compound	symmetry	case	method	remark	initial-state C 1s binding-energy shift from the perfect crystal (mean over 2 atoms 3.5 Å from the defect's centre) [eV]	initial-state C 1s binding-energy shift from the perfect crystal (one atom 3.9 Å from the defect's centre) [eV]	initial-state C 1s binding-energy shift from the perfect crystal (mean over 3 atoms 4.1 Å from the defect's centre) [eV]	initial-state C 1s binding-energy shift from the perfect crystal (one atom 4.2 Å from the defect's centre) [eV]	initial-state C 1s binding-energy shift from the perfect crystal (one atom 5.6 Å from the defect's centre) [eV]
4H-silicon carbide	P6<sub>3</sub>mc, no. 186	pair made of a Si antisite on the C site and a Si antisite on the C site (Si<sub>C</sub>–Si<sub>C</sub>), 4H polytype, charge 0, on the C site with 4 Si at 1.89 Å and the C site with 4 Si at 1.88 to 1.90 Å	r²SCAN	such values missed their lab check	0.06	0.11	0.01	0.00	-0.16